With HSE06, we obtain for complex of one oxygen vacancy and 2 fluorine atoms near the a-SiO2/a-InGaZnO4 interface (a-SiO2 side of interface 1, d = 1.6 Å) (remark: one site in one model; not checked against measurements) a binding energy of 2 F relative to free atoms (positive = bound), in charge state 0 before and after of 9.98 eV, an energy released on binding 2 free F atoms, for E_F = E_VBM of amorphous InGaZnO4 of 3.65 eV, an E_bind(2 F) referenced to free atoms, positive for binding, at E_F = midgap of a-InGaZnO4 of 6.27 eV and a binding energy against dissociation into 2 free F atoms (positive = bound), at E_F = E_C of amorphous InGaZnO4 of 8.89 eV.
Calculations on an O vacancy with added 2 F near the interface of amorphous Al2O3 on amorphous InGaZnO4 (0.2 Å into the amorphous InGaZnO4 from interface 1) with HSE06 (remark: one site in one model; a lower structure may be missing; not checked against measurements) yield a binding energy of 2 F relative to free atoms (positive = bound), in charge state +2 before and after of 6.05 eV, an energy released on binding 2 free F atoms, for E_F = E_VBM of amorphous InGaZnO4 of 6.05 eV, an E_bind(2 F) referenced to free atoms, positive for binding, at E_F = midgap of a-InGaZnO4 of 6.05 eV and a binding energy against dissociation into 2 free F atoms (positive = bound), at E_F = E_C of amorphous InGaZnO4 of 8.63 eV.